DFT results

Compound & Space group & Functional & Remark & Total magnetic moment per atom [μB/atom] \\
\hline
MgSnO$_3$ & R32 & r²SCANh & - & 0.00 \\
AsTeCl & P3m1 & r²SCAN+D4 & - & 0.00 \\
PbMgGe$_2$O$_6$ & C2/c & r²SCAN+rVV10 & - & 0.00 \\
Ag2MnV2O8 & Cm & r²SCAN+U & - & 0.00 \\
YAcS3 & Pnma & r²SCAN & - & 0.00 \\
MgZr$_2$In$_4$Sn & I4/mmm & r²SCAN & - & 0.00 \\
V$_{11}$Ga$_2$Al$_3$ & P$\bar{4}$m2 & PBE & - & 0.00 \\
Sn(TeO$_3$)$_2$ & P2$_1$/c & PBE & - & 0.00 \\
Pt2DySi & Pnma, no. 62 & r²SCAN & 4f moments left out & 0.00 \\
RbBiS2 & R-3m & PBE & - & 0.00 \\
Li$_2$CuMnBr$_6$ & P1 & r²SCAN+U & the magnetic order is undecided & 0.40 \\
NaGdSiS$_4$ & P2$_1$/c & r²SCAN & the magnetic order is undecided & 0.00 \\
lanarkite (Pb$_2$O(SO$_4$)) & - & r²SCAN & - & 0.00 \\
Be$_3$TaN$_3$ & P$\bar{6}$m2 & PBE & - & 0.00 \\
GdSbO$_4$ & I4$_1$/a & r²SCAN & - & 0.00 \\
defect chalcopyrite ZnIn$_2$Se$_4$ & - & HSEsol & - & 0.00 \\
NaMg4CuAg4 & P4/m & r²SCAN & - & 0.00 \\
CaEu$_4$Cl$_4$F$_6$ & I4/mmm & r²SCAN & the magnetic order is undecided & 1.87 \\
LiBeH$_3$ & R$\bar{3}$ & r²SCAN & - & 0.00 \\
CoTiF$_6$ & R$\bar{3}$ & r²SCAN & - & 0.00 \\
orthorhombic CuGeO3 & Pmma & r²SCAN+rVV10 & - & 0.00 \\
Ba$_2$Rh$_3$Pb & R$\bar{3}$m & r²SCAN & - & 0.00 \\
BiTeI & P3m1 & r²SCAN+rVV10 & - & 0.00 \\
Na$_2$BeB$_2$O$_5$ & C2/c & PBEsol & - & 0.00 \\